Relaxed structures from a DFT study of interstitial O near the interface of SiO2 on Si(001)

They can include metastable forms and reference structures, such as a clean host or a free molecule. Learned potentials proposed many of the starting structures, and made any amorphous part.

A periodic cell (H6O87Si166, charge -2), relaxed in r2SCAN:
259
Lattice="12.1738 0 0 0 12.1738 0 -0.3008 0.1299 29.8115" pbc="T T T"
O 5.973 6.071 0.084
Si 9.36 11.256 0.118
O 3.803 1.397 0.186
Si 2.457 8.962 0.421
Si 2.256 0.931 0.546
O 10.41 10.083 0.463
Si 11.739 7.681 0.631
Si 7.113 10.578 0.628
Si 5.278 1.924 0.698
Si 11.903 3.906 0.73
Si 4.489 5.562 0.653
Si 7.458 6.617 0.675
Si 9.555 3.285 0.883
O 9.898 0.308 1.009
Si 2.313 10.992 1.685
Si 3.519 7.35 1.828
Si 6.106 0.087 1.925
Si 7.197 8.595 1.921
Si 10.907 9.432 1.916
Si 1.117 2.44 1.952
Si 8.412 4.964 2.032
Si 12.108 5.868 1.973
Si 4.821 3.74 2.07
Si 9.66 1.403 2.213
Si 4.166 11.564 3.145
Si 5.326 8.013 3.237
Si 0.504 10.421 3.158
Si 2.919 3.14 3.313
Si 1.76 6.644 3.252
Si 9.035 9.095 3.319
Si 7.804 0.694 3.426
Si 11.576 1.792 3.447
Si 6.642 4.289 3.411
Si 10.251 5.553 3.377
Si 1.117 8.55 4.535
Si 3.543 1.222 4.564
Si 5.989 6.184 4.644
Si 4.748 9.805 4.629
Si 10.878 3.683 4.692
Si 2.362 4.919 4.72
Si 9.644 7.342 4.747
Si 8.434 10.962 4.661
Si 12.119 12.113 4.717
Si 7.203 2.483 4.789
Si 1.776 0.607 6.014
Si 5.332 1.831 6.024
Si 4.197 5.529 6.038
Si 11.514 7.969 6.009
Si 2.925 9.15 5.969
Si 6.589 10.366 6.01
Si 10.254 11.556 6.041
Si 9.063 3.074 6.077
Si 0.522 4.305 6.051
Si 7.797 6.734 6.059
Si 9.664 1.226 7.391
Si 1.142 2.449 7.364
Si 4.77 3.676 7.374
Si 8.424 4.902 7.409
Si 12.095 6.139 7.383
Si 3.561 7.353 7.37
Si 7.197 8.56 7.401
Si 10.867 9.748 7.408
Si 2.352 10.96 7.367
Si 5.987 12.192 7.372
Si 7.821 0.631 8.732
Si 11.492 1.848 8.739
Si 2.951 3.071 8.738
Si 10.265 5.519 8.742
Si 1.744 6.725 8.74
Si 0.522 10.38 8.742
Si 4.166 11.566 8.733
Si 6.593 4.267 8.75
Si 5.382 7.933 8.759
Si 9.032 9.142 8.768
Si 3.553 1.232 10.088
Si 7.227 2.451 10.111
Si 10.897 3.69 10.092
Si 2.358 4.897 10.109
Si 5.98 6.089 10.13
Si 9.626 7.301 10.13
Si 1.112 8.543 10.092
Si 4.778 9.761 10.114
Si 8.433 10.992 10.106
Si -0.087 12.204 10.106
Si 5.385 1.824 11.437
Si 9.067 3.091 11.444
Si 2.942 9.133 11.439
Si 1.733 0.631 11.463
Si 0.551 4.275 11.469
Si 4.162 5.487 11.51
Si 7.805 6.67 11.506
Si 11.465 7.92 11.451
Si 6.603 10.389 11.46
Si 10.258 11.61 11.462
Si 9.677 1.294 12.813
Si 4.796 3.62 12.82
Si -0.059 6.105 12.815
Si 3.523 7.338 12.842
Si 7.176 8.542 12.786
Si 10.83 9.749 12.783
Si 2.328 10.948 12.776
Si 5.988 12.21 12.832
Si 1.155 2.451 12.851
Si 8.462 4.85 12.894
Si 8.979 9.18 14.132
Si 0.499 10.312 14.114
Si 7.83 0.737 14.158
Si 11.483 1.902 14.219
Si 3.02 2.954 14.222
Si 6.599 4.183 14.225
Si 10.337 5.518 14.217
Si 1.721 6.699 14.241
Si 5.357 7.973 14.164
Si 4.137 11.527 14.152
Si 6.01 6.125 15.407
Si 8.37 11.056 15.428
Si -0.118 12.153 15.422
Si 2.446 4.825 15.495
Si 9.688 7.402 15.49
Si 3.576 1.099 15.625
Si 1.06 8.536 15.595
Si 4.767 9.758 15.593
Si 7.156 2.375 15.745
Si 10.909 3.713 15.655
Si 7.895 6.574 16.691
Si 10.267 11.435 16.725
Si 1.748 0.131 16.805
Si 4.366 5.242 16.766
Si 6.45 10.925 16.774
Si 8.873 3.553 16.899
Si 0.683 4.327 16.917
Si 11.249 8.475 16.902
Si 2.817 9.384 16.884
Si 5.538 1.029 16.988
O 8.262 5.056 17.195
H 4.834 3.933 17.306
O 10.732 9.967 17.301
O 2.299 10.861 17.348
O 0.438 5.784 17.619
H 10.009 0.152 17.89
O 7.692 7.568 17.98
O 4.146 6.206 18.07
O 1.23 0.791 18.213
O 1.086 3.383 18.198
O 6.948 10.184 18.18
O 3.032 8.571 18.314
O 9.235 3.11 18.449
O 11.37 7.856 18.418
Si 11.737 6.354 18.845
Si 4.087 7.532 18.948
Si 7.018 8.725 18.871
Si 1.588 2.112 19.048
O 10.388 5.487 18.984
Si 4.621 1.33 19.192
O 5.497 8.276 19.175
O 3.198 2.156 19.27
Si 9.653 4.188 19.59
O 4.374 12.009 19.841
O 5.63 2.139 20.183
O 0.421 6.341 20.203
O 7.877 8.859 20.24
O 8.367 4.71 20.404
O 3.664 7.022 20.446
O 0.784 2.048 20.459
O 10.721 3.475 20.544
H 2.163 11.019 20.621
O 6.017 5.796 20.835
O 8.018 1.519 21.084
O 8.769 11.195 21.119
Si 3.492 11.406 21.083
O 10.612 0.928 21.157
Si 11.54 2.266 21.197
H 2.377 8.02 21.324
Si 6.558 2.066 21.5
Si 7.243 4.98 21.506
Si 8.148 9.766 21.548
Si 4.732 6.477 21.552
Si 9.131 0.493 21.651
Si 0.488 6.958 21.69
O 1.57 8.141 21.841
O 4.209 10.113 21.761
O 6.713 3.564 22.094
O 11.224 7.583 22.071
O 3.371 0.391 22.217
O 6.75 9.961 22.33
O 4.018 5.34 22.444
O 5.226 7.762 22.384
O 5.884 1.12 22.644
O 9.189 9.096 22.568
O 11.785 2.712 22.737
O 0.795 5.695 22.662
Si 5.298 9.35 22.671
O 7.763 5.873 22.757
Si 4.359 1.178 23.217
O 3.927 2.732 23.184
O 9.951 4.611 23.227
O 9.033 0.57 23.269
Si 10.359 8.242 23.251
Si 3.88 4.264 23.645
Si 10.991 3.554 23.869
Si 8.916 5.676 23.875
Si 1.077 5.328 24.202
O 9.678 7.072 24.151
O 11.303 9.135 24.226
O 2.438 4.488 24.327
O 5.041 9.53 24.27
O 11.314 0.269 24.444
Si 9.86 0.958 24.593
O 4.267 0.491 24.689
O 5.038 4.536 24.748
O 10.098 2.547 24.761
O -0.112 4.371 24.763
O 1.719 12.021 24.95
O 1.164 6.689 25.049
O 4.808 7.101 25.154
O 8.324 5.12 25.26
Si 5.459 8.544 25.494
O 7.085 8.493 25.627
Si 0.239 12.185 25.59
Si 3.104 0.124 25.761
Si 11.197 9.395 25.833
O 9.089 0.449 25.892
Si 4.935 5.673 25.9
O 9.606 9.45 26.096
O -0.224 10.774 26.275
O 0.328 1.343 26.547
Si 1.133 7.396 26.501
O 2.287 8.531 26.52
O 11.883 8.164 26.645
Si 8.096 9.279 26.633
O 2.919 1.41 26.734
O 3.327 11.016 26.713
Si 7.724 5.1 26.757
O 3.649 5.321 26.784
O 6.266 5.797 26.792
O 7.468 10.764 26.799
O 4.841 8.996 26.924
O 7.418 3.58 27.185
Si 8.284 12.111 27.179
Si 3.338 9.5 27.279
Si 1.564 1.944 27.462
O 1.756 3.566 27.602
O 1.361 6.223 27.612
O 7.262 1.055 27.712
O 8.737 5.896 27.74
Si 2.462 5.028 27.835
O 8.192 8.492 28.033
Si 7.264 2.523 28.395
O 9.319 11.747 28.36
Si 8.744 7.158 28.802
O 1.264 1.22 28.876
O 3.018 9.419 28.857
H -0.169 4.263 29.128
O 5.871 2.601 29.223
H 6.043 10.508 29.181
O 8.548 2.794 29.326
O 3.151 5.16 29.288
O 10.281 7.422 29.306
O 0.672 8.463 29.789

A periodic cell (H6O87Si166), relaxed in r2SCAN:
259
Lattice="12.1738 0 0 0 12.1738 0 -0.3008 0.1299 29.8115" pbc="T T T"
O 0.972 8.329 0.001
O 5.983 6.07 0.102
Si 9.368 11.249 0.12
O 3.819 1.391 0.214
Si 2.467 8.95 0.405
Si 2.27 0.925 0.542
O 10.429 10.089 0.481
Si 4.494 5.552 0.639
Si 11.732 7.677 0.629
Si 7.123 10.567 0.634
Si 5.297 1.925 0.703
Si 11.918 3.909 0.729
Si 7.47 6.616 0.672
Si 9.571 3.285 0.893
O 9.89 0.304 1.018
Si 2.333 10.983 1.683
Si 3.529 7.342 1.823
Si 6.123 0.083 1.926
Si 1.127 2.437 1.949
Si 7.215 8.589 1.933
Si 10.919 9.431 1.925
Si 8.425 4.968 2.035
Si 12.113 5.869 1.979
Si 4.831 3.74 2.075
Si 9.673 1.398 2.221
Si 4.184 11.564 3.149
Si 5.336 8.014 3.24
Si 0.525 10.42 3.165
Si 2.928 3.145 3.317
Si 1.775 6.644 3.258
Si 9.05 9.097 3.331
Si 7.814 0.694 3.435
Si 11.594 1.787 3.449
Si 6.655 4.289 3.411
Si 10.26 5.559 3.384
Si 1.138 8.553 4.543
Si 3.556 1.225 4.564
Si 6.006 6.186 4.641
Si 4.764 9.808 4.632
Si 10.89 3.685 4.691
Si 2.376 4.923 4.722
Si 8.454 10.968 4.669
Si -0.037 12.115 4.723
Si 7.216 2.488 4.789
Si 9.667 7.349 4.758
Si 1.79 0.615 6.019
Si 5.342 1.844 6.021
Si 0.532 4.313 6.045
Si 4.215 5.538 6.037
Si 11.536 7.978 6.019
Si 2.942 9.16 5.976
Si 6.608 10.378 6.013
Si 10.272 11.564 6.047
Si 9.079 3.079 6.076
Si 7.816 6.743 6.056
Si 5.999 0.033 7.38
Si 9.681 1.237 7.399
Si 1.153 2.463 7.368
Si 4.792 3.69 7.381
Si 8.447 4.91 7.408
Si -0.059 6.143 7.39
Si 3.579 7.358 7.382
Si 7.222 8.568 7.406
Si 10.893 9.764 7.418
Si 2.369 10.972 7.382
Si 7.834 0.654 8.738
Si 11.505 1.865 8.745
Si 2.967 3.098 8.734
Si 10.286 5.528 8.746
Si 4.184 11.586 8.745
Si 6.622 4.282 8.754
Si 1.762 6.73 8.752
Si 5.406 7.946 8.762
Si 9.058 9.153 8.771
Si 0.542 10.402 8.76
Si -0.061 0.063 10.121
Si 3.576 1.269 10.079
Si 7.252 2.479 10.123
Si 10.91 3.7 10.109
Si 2.374 4.904 10.124
Si 6.012 6.102 10.126
Si 9.655 7.311 10.131
Si 1.134 8.555 10.094
Si 4.803 9.775 10.107
Si 8.449 11.01 10.096
Si 5.398 1.87 11.44
Si 2.966 9.15 11.431
Si 1.765 0.692 11.472
Si 9.085 3.121 11.483
Si 0.568 4.273 11.494
Si 4.191 5.506 11.503
Si 7.839 6.688 11.509
Si 11.491 7.926 11.46
Si 6.625 10.406 11.455
Si 10.268 11.637 11.457
Si 2.373 10.995 12.736
Si 6.009 0.069 12.805
Si 9.7 1.308 12.834
Si 4.8 3.657 12.85
Si -0.029 6.104 12.827
Si 3.57 7.36 12.831
Si 7.217 8.563 12.783
Si 10.839 9.77 12.76
Si 1.181 2.476 12.926
Si 8.469 4.888 12.94
Si 0.534 10.353 14.024
Si 7.827 0.773 14.143
Si 9.005 9.222 14.134
Si 4.17 11.579 14.12
Si 10.375 5.53 14.241
Si 1.785 6.678 14.217
Si 5.404 7.993 14.157
Si 11.5 1.865 14.274
Si 3.047 3.034 14.309
Si 6.576 4.241 14.269
Si 1.305 8.629 15.418
Si 8.402 11.115 15.428
Si 5.958 6.166 15.486
Si 9.694 7.434 15.478
Si 4.903 9.839 15.524
Si -0.089 12.076 15.473
Si 3.61 1.117 15.622
Si 2.484 4.907 15.64
Si 7.134 2.406 15.729
Si 10.92 3.702 15.681
Si 7.913 6.578 16.651
O 0.265 8.554 16.681
Si 1.813 0.106 16.805
Si 3.001 9.417 16.781
Si 6.511 10.967 16.793
Si 10.242 11.459 16.796
Si 8.858 3.538 16.891
Si 5.547 1.064 17.01
Si 0.647 4.379 16.984
Si 4.306 5.574 17.029
O 8.279 5.057 17.139
Si 10.917 8.496 17.197
O 2.411 10.845 17.324
O 10.398 9.994 17.536
O 0.291 5.836 17.631
H 4.81 4.347 17.717
H 10.02 0.315 17.845
O 7.824 7.613 17.912
O 3.124 8.444 18.11
O 1.284 0.805 18.179
O 1.048 3.409 18.245
O 6.904 10.161 18.184
O 9.109 3.015 18.427
O 10.958 7.75 18.634
Si 4.157 7.308 18.654
Si 7.034 8.676 18.827
Si 11.575 6.287 18.908
O 10.334 5.284 18.996
O 5.544 8.079 19.003
Si 1.585 2.118 19.059
Si 4.608 1.357 19.216
O 3.198 2.207 19.269
Si 9.58 4.017 19.619
O 4.326 12.028 19.807
O 3.692 6.724 20.125
O 5.643 2.127 20.202
O 0.338 6.267 20.204
O 7.847 8.794 20.215
O 0.766 1.955 20.451
O 10.651 3.27 20.525
O 8.331 4.57 20.451
H 2.128 11.004 20.569
O 6.03 5.707 20.817
Si 3.454 11.39 21.045
O 8.023 1.492 21.128
H 2.377 7.896 21.053
O 8.658 11.144 21.118
O 10.609 0.778 21.216
Si 11.524 2.127 21.214
Si 4.662 6.349 21.395
Si 6.551 2.021 21.537
Si 8.108 9.684 21.54
Si 7.223 4.905 21.551
Si 9.096 0.409 21.683
Si 0.505 6.908 21.674
O 1.694 7.997 21.725
O 4.2 10.099 21.675
O 11.302 7.637 22.078
O 3.329 0.347 22.202
O 6.68 3.507 22.169
O 5.014 7.689 22.214
O 3.949 5.233 22.319
O 6.707 9.78 22.324
O 9.199 9.057 22.533
O 5.85 1.048 22.637
Si 5.21 9.248 22.592
O 11.784 2.642 22.727
O 0.759 5.653 22.662
O 7.762 5.832 22.766
Si 4.323 1.123 23.207
O 3.89 2.674 23.169
O 9.973 4.583 23.189
Si 10.379 8.238 23.241
O 8.99 0.465 23.3
Si 3.851 4.221 23.581
Si 10.984 3.502 23.844
Si 8.946 5.646 23.857
O 9.709 7.043 24.116
Si 1.055 5.284 24.197
O 11.286 9.142 24.241
O 4.96 9.43 24.192
O 2.434 4.474 24.306
O 11.281 0.238 24.472
Si 9.824 0.919 24.599
O 4.234 0.441 24.68
O 10.052 2.513 24.714
O 5.026 4.514 24.665
O -0.116 4.302 24.753
O 1.123 6.646 25.047
O 1.682 11.995 24.963
O 4.797 7.052 25.13
O 8.385 5.091 25.259
Si 5.424 8.507 25.447
O 7.051 8.498 25.597
Si 0.208 12.159 25.614
Si 4.936 5.616 25.849
Si 11.174 9.377 25.849
Si 3.074 12.272 25.758
O 9.057 0.456 25.919
O 9.579 9.428 26.103
O -0.252 10.752 26.312
Si 1.11 7.369 26.489
O 2.255 8.515 26.501
O 0.305 1.321 26.57
Si 8.061 9.263 26.617
O 2.904 1.393 26.727
Si 7.745 5.064 26.735
O 6.275 5.733 26.736
O 11.858 8.134 26.652
O 3.296 11.002 26.727
O 3.668 5.252 26.763
O 7.445 10.75 26.819
O 4.812 8.975 26.877
O 7.457 3.544 27.184
Si 8.266 12.091 27.196
Si 3.316 9.476 27.252
Si 1.554 1.928 27.457
O 1.748 3.548 27.617
O 1.381 6.208 27.607
O 8.727 5.872 27.748
O 7.256 1.027 27.776
Si 2.475 5.005 27.815
O 8.158 8.464 28.018
Si 7.283 2.514 28.408
O 9.319 11.723 28.366
Si 8.737 7.147 28.784
O 3.018 9.381 28.843
O 1.274 1.208 28.885
H -0.158 4.277 29.131
O 5.892 2.622 29.248
H 6.038 10.482 29.2
O 8.563 2.793 29.349
O 3.167 5.149 29.276
O 10.267 7.422 29.317

A periodic cell (H6O87Si166), relaxed in r2SCAN:
259
Lattice="12.1738 0 0 0 12.1738 0 -0.3008 0.1299 29.8115" pbc="T T T"
O 0.984 8.323 0.004
O 5.983 6.065 0.102
Si 9.368 11.246 0.111
O 3.817 1.384 0.211
Si 2.477 8.949 0.409
Si 2.266 0.921 0.536
O 10.423 10.08 0.472
Si 4.495 5.548 0.642
Si 11.746 7.673 0.635
Si 7.123 10.562 0.624
Si 5.295 1.917 0.698
Si 11.915 3.903 0.729
Si 7.47 6.615 0.671
Si 9.567 3.277 0.891
O 9.89 0.293 1.022
Si 2.328 10.98 1.681
Si 3.528 7.335 1.826
Si 6.119 0.073 1.921
Si 1.12 2.428 1.948
Si 7.209 8.585 1.93
Si 10.915 9.427 1.919
Si 8.419 4.958 2.031
Si 12.112 5.861 1.982
Si 4.827 3.73 2.071
Si 9.667 1.389 2.22
Si 4.178 11.554 3.144
Si 5.332 8.004 3.241
Si 0.519 10.413 3.16
Si 2.923 3.133 3.314
Si 1.773 6.633 3.259
Si 9.046 9.086 3.326
Si 7.807 0.682 3.432
Si 11.587 1.777 3.449
Si 6.649 4.276 3.409
Si 10.253 5.547 3.382
Si 1.125 8.542 4.538
Si 3.547 1.212 4.561
Si 5.994 6.17 4.64
Si 4.752 9.797 4.627
Si 10.878 3.671 4.691
Si 2.366 4.909 4.723
Si 8.443 10.953 4.666
Si -0.047 12.101 4.721
Si 7.205 2.473 4.787
Si 9.652 7.334 4.754
Si 1.781 0.598 6.017
Si 5.331 1.825 6.02
Si 0.521 4.296 6.046
Si 4.202 5.519 6.038
Si 11.521 7.96 6.012
Si 2.928 9.147 5.969
Si 6.595 10.36 6.008
Si 10.261 11.546 6.043
Si 9.065 3.063 6.075
Si 7.8 6.726 6.055
Si 9.667 1.217 7.393
Si 1.14 2.443 7.366
Si 4.772 3.666 7.381
Si 8.424 4.893 7.408
Si 12.097 6.125 7.386
Si 3.561 7.344 7.375
Si 7.199 8.548 7.404
Si 10.873 9.741 7.411
Si 2.354 10.953 7.38
Si 5.983 12.184 7.378
Si 7.821 0.626 8.73
Si 11.49 1.841 8.739
Si 2.951 3.066 8.74
Si 10.264 5.512 8.742
Si 1.747 6.713 8.745
Si 4.168 11.56 8.748
Si 6.596 4.26 8.754
Si 5.381 7.929 8.763
Si 9.036 9.131 8.765
Si 0.523 10.374 8.75
Si 3.553 1.232 10.092
Si 7.227 2.446 10.109
Si 10.887 3.68 10.095
Si 2.361 4.886 10.111
Si 5.974 6.081 10.125
Si 9.627 7.293 10.13
Si 1.114 8.533 10.092
Si 4.779 9.752 10.119
Si 8.429 10.982 10.095
Si -0.087 12.203 10.107
Si 5.387 1.832 11.442
Si 2.94 9.118 11.443
Si 1.731 0.629 11.47
Si 9.056 3.092 11.459
Si 0.55 4.261 11.466
Si 4.16 5.48 11.516
Si 7.8 6.668 11.498
Si 11.466 7.91 11.456
Si 6.607 10.387 11.461
Si 10.25 11.603 11.454
Si 9.663 1.278 12.809
Si 4.79 3.621 12.844
Si -0.059 6.082 12.809
Si 7.185 8.538 12.784
Si 10.831 9.749 12.776
Si 2.329 10.94 12.773
Si 5.989 12.213 12.831
Si 1.15 2.448 12.865
Si 8.421 4.853 12.906
Si 3.52 7.327 12.856
Si 8.986 9.183 14.127
Si 0.504 10.302 14.104
Si 4.141 11.529 14.137
Si 7.819 0.75 14.164
Si 11.469 1.871 14.206
Si 3.02 2.942 14.241
Si 10.318 5.504 14.187
Si 1.722 6.657 14.244
Si 5.365 7.982 14.157
Si 6.561 4.21 14.277
Si 8.377 11.067 15.427
Si -0.101 12.136 15.432
Si 2.312 4.742 15.54
Si 6.031 6.184 15.453
Si 9.744 7.407 15.463
Si 3.569 1.068 15.629
Si 10.797 3.664 15.611
Si 1.079 8.516 15.566
Si 4.8 9.774 15.563
Si 7.106 2.383 15.762
Si 7.958 6.614 16.662
Si 10.28 11.422 16.731
O 3.302 5.061 16.818
Si 2.865 9.32 16.823
Si 6.465 10.943 16.782
Si 1.772 12.24 16.83
Si 8.816 3.551 16.908
Si 0.513 4.232 16.892
Si 11.29 8.457 16.899
Si 5.509 1.041 17.005
O 8.268 5.081 17.152
Si 4.744 5.656 17.31
O 10.744 9.944 17.267
O 2.327 10.78 17.321
O 0.332 5.7 17.585
H 10.028 0.134 17.899
O 7.724 7.615 17.932
O 0.939 3.256 18.132
H 5.469 4.59 18.056
O 3.137 8.403 18.166
O 6.982 10.218 18.178
O 1.289 0.696 18.253
O 9.205 3.117 18.442
O 11.399 7.833 18.404
Si 11.7 6.316 18.84
Si 4.285 7.425 18.788
Si 7.086 8.758 18.874
Si 1.562 2.075 19.036
O 10.317 5.507 19
Si 4.582 1.368 19.206
O 3.175 2.223 19.212
O 5.569 8.322 19.221
Si 9.648 4.169 19.606
O 4.302 12.046 19.817
O 5.599 2.159 20.195
O 0.404 6.271 20.178
O 3.736 6.816 20.219
O 7.998 8.865 20.199
O 0.788 2.002 20.457
O 10.769 3.459 20.493
O 8.378 4.637 20.461
H 2.142 10.984 20.621
O 6.067 5.768 20.835
O 10.587 0.925 21.145
O 7.991 1.514 21.076
H 2.418 7.911 21.091
Si 3.464 11.402 21.076
Si 11.542 2.242 21.19
O 8.739 11.198 21.152
Si 6.534 2.054 21.512
Si 4.714 6.398 21.463
Si 7.256 4.943 21.554
Si 8.188 9.735 21.551
Si 9.109 0.5 21.661
Si 0.536 6.922 21.65
O 1.691 8.045 21.712
O 4.242 10.138 21.722
O 6.693 3.539 22.138
O 11.316 7.622 22.06
O 3.332 0.378 22.215
O 5.079 7.722 22.296
O 6.763 9.815 22.295
O 4.003 5.263 22.359
O 5.856 1.081 22.628
O 0.812 5.675 22.646
O 9.251 9.092 22.561
Si 5.274 9.292 22.619
O 11.787 2.688 22.726
O 7.775 5.853 22.789
Si 4.336 1.147 23.216
O 3.909 2.699 23.196
O 9.973 4.591 23.211
Si 10.423 8.24 23.241
O 9.022 0.602 23.276
Si 3.885 4.244 23.613
Si 11.011 3.538 23.865
Si 8.96 5.666 23.876
O 9.74 7.055 24.122
Si 1.092 5.323 24.189
O 11.343 9.131 24.24
O 5.041 9.48 24.222
O 2.465 4.507 24.325
O 11.299 0.248 24.458
Si 9.858 0.963 24.601
O 4.258 0.455 24.685
O 5.058 4.532 24.698
O 10.123 2.546 24.776
O -0.086 4.355 24.751
O 1.156 6.689 25.033
O 1.708 12.005 24.958
O 4.815 7.08 25.15
O 8.395 5.115 25.277
Si 5.463 8.527 25.468
O 7.09 8.485 25.616
Si 0.23 12.171 25.599
Si 11.209 9.384 25.844
Si 3.096 12.282 25.76
O 9.074 0.463 25.899
Si 4.957 5.644 25.873
O 9.614 9.432 26.09
O -0.227 10.766 26.301
Si 1.139 7.386 26.488
O 2.291 8.523 26.511
O 0.323 1.332 26.556
Si 8.101 9.266 26.621
O 2.92 1.401 26.73
O 11.89 8.151 26.663
O 3.317 11.012 26.731
Si 7.755 5.079 26.752
O 3.688 5.272 26.781
O 6.292 5.764 26.764
O 7.476 10.751 26.808
O 4.848 8.996 26.897
O 7.453 3.557 27.189
Si 8.286 12.101 27.181
Si 3.346 9.488 27.264
Si 1.566 1.935 27.453
O 1.76 3.555 27.612
O 1.392 6.212 27.596
O 7.266 1.033 27.75
Si 2.484 5.012 27.816
O 8.744 5.872 27.766
O 8.2 8.479 28.027
Si 7.283 2.512 28.401
O 9.33 11.738 28.361
Si 8.753 7.152 28.795
O 1.274 1.214 28.878
O 3.036 9.391 28.853
H -0.158 4.271 29.131
O 5.893 2.608 29.242
H 6.038 10.475 29.191
O 8.564 2.782 29.345
O 3.161 5.15 29.284
O 10.284 7.413 29.325
